{"compound": "Ge(110), with one H on each top Ge atom", "system": "etch step (*Ge)(*GeH)2GeBr + HF(g) → (*Ge)(*GeH)GeBrF + *GeH2 (HF breaking the Ge-Ge chain bond), 1.36 nm² cell", "method": "transition-state theory on HSE06-D3(BJ)//r2SCAN+rVV10", "remark": "r2SCAN+rVV10 missed its lab check on barriers", "log₁₀ of the barrier-crossing rate (s⁻¹ per free site) from the gas phase at 25 °C and 1 Torr": -35.8, "log₁₀ of the barrier-crossing rate (s⁻¹ per free site) from the gas phase at 250 °C and 1 Torr": -19.0, "log₁₀ of the barrier-crossing rate (s⁻¹ per free site) from the gas phase at 600 °C and 1 Torr": -10.0, "log10 of the rate constant in s⁻¹ for passage from the adsorbed state through the TS at 25 °C": -30.5, "log10 of the rate constant in s⁻¹ for passage from the adsorbed state through the TS at 250 °C": -12.2}
{"compound": "α-cristobalite SiO2(101) with 4.9 single silanols per nm²", "system": "reaction O-SiMeCl2* + NH3 → O-SiMeCl(NH2)* + HCl (co-reactant's ligand exchange; following O-H* + SiMeCl3 → O-SiMeCl2* + HCl; the grafted Si is bonded to one O of the surface), 1.63 nm² cell", "method": "transition-state theory on HSE06-D3(BJ)//r2SCAN+rVV10", "remark": "r2SCAN+rVV10 missed its lab check on barriers; the products lie above the transition state", "log10 of the barrier-crossing rate in s⁻¹ per vacant site from the gas phase at 100 °C and 1 Torr": -1.0, "log10 of the barrier-crossing rate in s⁻¹ per vacant site from the gas phase at 200 °C and 1 Torr": -0.6, "log10 of the barrier-crossing rate in s⁻¹ per vacant site from the gas phase at 300 °C and 1 Torr": -0.4, "log10 of the barrier-crossing rate in s⁻¹ per vacant site from the gas phase at 400 °C and 1 Torr": -0.2, "lg(k/s⁻¹) for passage over the barrier from the adsorbed state at 100 °C": 0.1, "lg(k/s⁻¹) for passage over the barrier from the adsorbed state at 200 °C": 2.3}
{"compound": "(0001) face of beta-Si3N4 carrying 6.0 OH and 6.0 NH groups per square nanometer", "system": "etch step (*N)2Si(OH)2 + H2O(g) → (*N)Si(OH)3 + *NH (H2O breaking the Si-N back bond; once the site has reacted with 1 H2O; the site also has a dative bond to *NH2), 1.50 nm² cell", "method": "transition-state theory on HSE06-D3(BJ)//r2SCAN+rVV10 with a ωB97M-V cluster correction", "remark": "r2SCAN+rVV10 missed its lab check on barriers; a higher saddle may lie on the way; includes the relief of any strain from the step before; the surface is metastable, as it has a lower form", "log₁₀ of the barrier-crossing rate (s⁻¹ per free site) from the gas phase at 250 °C and 1 Torr": -4.4, "log₁₀ of the barrier-crossing rate (s⁻¹ per free site) from the gas phase at 600 °C and 1 Torr": -1.9, "log10 of the rate constant in s⁻¹ for passage from the adsorbed state through the TS at 25 °C": -8.8, "log10 of the rate constant in s⁻¹ for passage from the adsorbed state through the TS at 250 °C": 0.3, "log10 of the rate constant in s⁻¹ for passage from the adsorbed state through the TS at 600 °C": 5.1}
{"compound": "Si(100)-(2×1), with one F on each dimer atom", "system": "etch step (*Si)SiF3 + Cl(g) → *Si• + SiClF3(g) (Cl• breaking the last Si-Si back bond; once the site has reacted with 2 F2), 1.18 nm² cell", "method": "transition-state theory on HSE06-D3(BJ)//r2SCAN+rVV10 with a ωB97M-V cluster correction", "remark": "r2SCAN+rVV10 missed its lab check on barriers; a barrierless path may exist; its electronic state is in doubt; semilocal DFT tends to lower or remove radicals' barriers; without the halogen atom's spin-orbit coupling", "log10 r (r in s⁻¹ per free site) from the gas phase at 1 Torr, 25 °C": -1.1, "log10 r (r in s⁻¹ per free site) from the gas phase at 1 Torr, 250 °C": 1.2, "log10 r (r in s⁻¹ per free site) from the gas phase at 1 Torr, 600 °C": 2.5}
{"compound": "clean amorphous HfO2 surface", "system": "etch step SF6(g) → F (on 1 Hf) + SF5 (on 1 Hf and 1 O) (SF6 breaking its S-F bond), 1.19 nm² cell", "method": "transition-state theory on RPBE//r2SCAN+rVV10", "remark": "not checked against measurements; a lower path may exist; one patch of a glass that a learned potential made", "log10 r (r in s⁻¹ per free site) from the gas phase at 1 Torr, 25 °C": -13.1, "log10 r (r in s⁻¹ per free site) from the gas phase at 1 Torr, 250 °C": -5.8, "log10 r (r in s⁻¹ per free site) from the gas phase at 1 Torr, 600 °C": -1.7}
{"compound": "clean AlN(0001) slab with Al adatoms in 2×2 periodicity", "system": "reaction AsH3(g) → AsH2* + H* (dissociative adsorption; AsH2 goes to the Al rest atom and H to the Al adatom) at an adatom and the nearest rest atom (bare Al and bare Al), 1.00 nm² cell", "method": "transition-state theory on RPBE//r2SCAN+rVV10", "remark": "r2SCAN+rVV10 missed its lab check on barriers; one fragment hasn't reached its own site", "log10 of the barrier-crossing rate in s⁻¹ per vacant site from the gas phase at 1100 °C and 1 Torr": 2.1, "log10 of the barrier-crossing rate in s⁻¹ per vacant site from the gas phase at 1350 °C and 1 Torr": 2.2, "log10 of the barrier-crossing rate in s⁻¹ per vacant site from the gas phase at 1600 °C and 1 Torr": 2.4, "lg(k/s⁻¹) for passage over the barrier from the adsorbed state at 1100 °C": 11.5}